Q: What does r²SCAN+rVV10 give for TiCs2As2 (space group Ibam, no. 72)?
A: The formation energy is -0.83 eV/atom.

Task: estimate the DFT-r2SCAN result for Pb2Be2Zr3Si2 (space group P-3m1, no. 164).
Answer: formation energy -0.54 eV/atom

Q: What does r²SCAN+rVV10 give for KB2C4N (space group P-1, no. 2)?
A: The formation energy is -0.44 eV/atom.

Q: What does DFT-r2SCAN give for Au2Al3Ge (space group Pn-3m)?
A: The formation energy is -0.29 eV/atom.

Task: estimate the DFT-r2SCAN result for AgBa2O3 (space group Cmcm, no. 63).
Answer: formation energy -2.05 eV/atom

Q: What does DFT-r2SCAN give for CoIr3 (space group I4/mmm)?
A: The formation energy is 0.00 eV/atom.

Task: estimate the r²SCAN+rVV10 result for Sr2Cs3F7 (space group I4/mmm, no. 139).
Answer: formation energy -3.58 eV/atom

Q: What does DFT-r2SCAN give for Zn15Ti16GeO48 (space group R3)?
A: The formation energy is -2.63 eV/atom.

Q: What does r²SCAN+rVV10 give for Ti2Ba3O5Br2 (space group I4/mmm, no. 139)?
A: The formation energy is -3.02 eV/atom.

Q: What does DFT-r2SCAN give for Fe2Pt (space group C2/m)?
A: The formation energy is -0.21 eV/atom.

Q: What does r²SCAN+rVV10 give for NbLi3S4 (space group I4_1/amd, no. 141)?
A: The formation energy is -1.36 eV/atom.

Q: What does r²SCAN+rVV10 give for GaAl6Sb7 (space group I-4m2)?
A: The formation energy is -0.23 eV/atom.

Q: What does DFT-r2SCAN give for V2Zn2Ag3CaO12 (space group Pn-3, no. 201)?
A: The formation energy is -1.56 eV/atom.

Q: What does r²SCAN+rVV10 give for Al21CuS32 (space group P-4m2, no. 115)?
A: The formation energy is -1.24 eV/atom.

Task: estimate the DFT-r2SCAN result for LiHf2S3 (space group Fddd).
Answer: formation energy -1.58 eV/atom

Q: What does vdW-DF3-opt2 give for rhombohedral Bi2Se3 (space group R-3m, no. 166)?
A: The formation energy is -0.38 eV/atom.
Experiment gives it a formation enthalpy of -33.5 kcal/mol (298 K, high-temperature calorimetry).

Task: estimate the DFT-r2SCAN result for Pd2Ca5Ge (space group I4/mcm, no. 140).
Answer: formation energy -0.63 eV/atom

Task: estimate the r²SCAN+rVV10 result for BaK2O2 (space group P-3m1, no. 164).
Answer: formation energy -1.82 eV/atom

Task: estimate the DFT-HSE06 result for Mg6Hf9N16 (space group P-42m).
Answer: formation energy -1.56 eV/atom

Task: estimate the r²SCAN+rVV10 result for Ge34Sb5 (space group P-1, no. 2).
Answer: formation energy 0.06 eV/atom

Task: estimate the r²SCAN+rVV10 result for InBaAsTe (space group P2_1/c, no. 14).
Answer: formation energy -1.02 eV/atom

Task: estimate the r²SCAN+rVV10 result for InZn2LiTe4 (space group I-42m, no. 121).
Answer: formation energy -0.63 eV/atom

Task: estimate the DFT-r2SCAN result for CsLiMg3(BF4)8 (space group P-3).
Answer: formation energy -3.27 eV/atom

Q: What does DFT-r2SCAN give for GaTi4C3Sb (space group R3m, no. 160)?
A: The formation energy is -0.79 eV/atom.